Simulation summary

Calculations on hexagonal YZnGe in P6_3/mmc, No. 194 (r2SCAN structure) with HSE yield a product of bulk resistivity and electron mean free path for current along a, with constant mean free path of 35.8 ×10⁻¹⁶ Ω m², a product of bulk resistivity and electron mean free path for current along c, with constant mean free path of 56.7 ×10⁻¹⁶ Ω m² and a product of bulk resistivity and electron mean free path ρ0λ (constant λ, conductivity averaged over directions) of 40.8 ×10⁻¹⁶ Ω m².
With HSE, we obtain for orthorhombic NiSi2P3 in Imm2, No. 44 (r2SCAN structure, axes a < c < b) a product of bulk resistivity and electron mean free path for current along a, with constant mean free path of 18.7 ×10⁻¹⁶ Ω m², a b-axis ρ₀λ figure of merit in the constant-mean-free-path approximation of 122 ×10⁻¹⁶ Ω m², a product of bulk resistivity and electron mean free path for current along c, with constant mean free path of 122 ×10⁻¹⁶ Ω m² and a product of bulk resistivity and electron mean free path ρ0λ (constant λ, conductivity averaged over directions) of 43.0 ×10⁻¹⁶ Ω m².
With r²SCAN, we obtain for rhombohedral Rb4Au7Sn2 in R-3m, No. 166 (r2SCAN structure) a product of bulk resistivity and electron mean free path for current along a, with constant mean free path of 56.3 ×10⁻¹⁶ Ω m², a product of bulk resistivity and electron mean free path for current along c, with constant mean free path of 33.7 ×10⁻¹⁶ Ω m² and a product of bulk resistivity and electron mean free path ρ0λ (constant λ, conductivity averaged over directions) of 46.0 ×10⁻¹⁶ Ω m².
Calculations on hexagonal YRh5 in P6/mmm, No. 191 with HSE (remark: not checked against measurements; the lattice has imaginary phonons at 295 K in one or more functionals) yield a product of bulk resistivity and electron mean free path for current along a, with constant mean free path of 9.14 ×10⁻¹⁶ Ω m², a product of bulk resistivity and electron mean free path for current along c, with constant mean free path of 5.10 ×10⁻¹⁶ Ω m² and a product of bulk resistivity and electron mean free path, averaged over current directions, with constant mean free path of 7.23 ×10⁻¹⁶ Ω m².
With LAK, we obtain for orthorhombic ScPtGe in Pnma, No. 62 (r2SCAN structure, axes b < a < c) a product of bulk resistivity and electron mean free path for current along a, with constant mean free path of 21.4 ×10⁻¹⁶ Ω m², a b-axis ρ₀λ figure of merit in the constant-mean-free-path approximation of 11.3 ×10⁻¹⁶ Ω m², a product of bulk resistivity and electron mean free path for current along c, with constant mean free path of 30.0 ×10⁻¹⁶ Ω m² and a product of bulk resistivity and electron mean free path ρ0λ (constant λ, conductivity averaged over directions) of 17.8 ×10⁻¹⁶ Ω m².
With r²SCAN + SOC, we obtain for Ta4AlC3 MAX phase (r2SCAN structure) a product of bulk resistivity and electron mean free path for current along a, with constant mean free path of 17.4 ×10⁻¹⁶ Ω m², a product of bulk resistivity and electron mean free path for current along c, with constant mean free path of 27.8 ×10⁻¹⁶ Ω m² and a product of bulk resistivity and electron mean free path ρ0λ (constant λ, conductivity averaged over directions) of 19.9 ×10⁻¹⁶ Ω m².
Calculations on monoclinic BaTl4 in C2/m, No. 12 (r2SCAN structure, axes b < c < a) with LAK yield a product of bulk resistivity and electron mean free path ρ0λ (constant λ, conductivity averaged over directions) of 27.6 ×10⁻¹⁶ Ω m².
Calculations on hexagonal BaPdAs in P-6m2, No. 187 (r2SCAN structure) with r²SCAN (remark: without dispersion, so weakly bound layers or chains may lie too far apart) yield a product of bulk resistivity and electron mean free path for current along a, with constant mean free path of 12.9 ×10⁻¹⁶ Ω m², a product of bulk resistivity and electron mean free path for current along c, with constant mean free path of 111 ×10⁻¹⁶ Ω m² and a product of bulk resistivity and electron mean free path ρ0λ (constant λ, conductivity averaged over directions) of 18.3 ×10⁻¹⁶ Ω m².
Calculations on tetragonal Nb4CuSi in P4/mcc, No. 124 (r2SCAN structure) with r²SCAN yield a product of bulk resistivity and electron mean free path for current along a, with constant mean free path of 18.8 ×10⁻¹⁶ Ω m², a product of bulk resistivity and electron mean free path for current along c, with constant mean free path of 9.23 ×10⁻¹⁶ Ω m² and a product of bulk resistivity and electron mean free path ρ0λ (constant λ, conductivity averaged over directions) of 14.0 ×10⁻¹⁶ Ω m².
Calculations on tetragonal LaNiPO in P4/nmm, No. 129 (r2SCAN structure) with GGA-PBEsol yield a product of bulk resistivity and electron mean free path for current along a, with constant mean free path of 11.3 ×10⁻¹⁶ Ω m², a product of bulk resistivity and electron mean free path for current along c, with constant mean free path of 1510 ×10⁻¹⁶ Ω m² and a product of bulk resistivity and electron mean free path ρ0λ (constant λ, conductivity averaged over directions) of 16.8 ×10⁻¹⁶ Ω m².
With HSE, we obtain for LuRh3C in Pm-3m (r2SCAN structure) a ρ₀λ product (constant mean free path approximation) of 106 ×10⁻¹⁶ Ω m².
With LAK, we obtain for ScRhGe in P-62m (r2SCAN structure) a product of bulk resistivity and electron mean free path for current along a, with constant mean free path of 104 ×10⁻¹⁶ Ω m², a product of bulk resistivity and electron mean free path for current along c, with constant mean free path of 6.84 ×10⁻¹⁶ Ω m² and a product of bulk resistivity and electron mean free path ρ0λ (constant λ, conductivity averaged over directions) of 18.1 ×10⁻¹⁶ Ω m².
With r²SCAN, we obtain for tetragonal Nb5GaSn2 in I4/mcm, No. 140 (r2SCAN structure) a product of bulk resistivity and electron mean free path for current along a, with constant mean free path of 27.2 ×10⁻¹⁶ Ω m², a product of bulk resistivity and electron mean free path for current along c, with constant mean free path of 15.4 ×10⁻¹⁶ Ω m² and a product of bulk resistivity and electron mean free path ρ0λ (constant λ, conductivity averaged over directions) of 21.7 ×10⁻¹⁶ Ω m².
Calculations on hexagonal Zr5CdPb3 in P6_3/mcm, No. 193 (r2SCAN structure) with HSE yield a product of bulk resistivity and electron mean free path for current along a, with constant mean free path of 47.0 ×10⁻¹⁶ Ω m², a product of bulk resistivity and electron mean free path for current along c, with constant mean free path of 11.9 ×10⁻¹⁶ Ω m² and a product of bulk resistivity and electron mean free path ρ0λ (constant λ, conductivity averaged over directions) of 23.7 ×10⁻¹⁶ Ω m².